Calculated properties

Q: What does PBEsol give for a neutral O interstitial in Pt9CuSn2 (space group P4/mmm) (24-atom cell, from the pure elements)?
A: The formation energy is 1.7 eV.

Q: What does HSE06 give for the neutral Bi self-interstitial in Ge2BiGaTe5 (space group R3m) (36-atom supercell, referenced to the pure elements) (remark: doubtful: it includes the strain energy of another functional's geometry)?
A: The formation energy is 0.5 eV.